DFT results

Calculations on K₆Mg₅(CO₃)₈ in R-3 with r2SCAN+rVV10 yield a ρ_calc of 2.88 g/cc, a decomposition energy (negative if stable) of 34 meV atom⁻¹ and an E_coh of 5.47 eV atom⁻¹.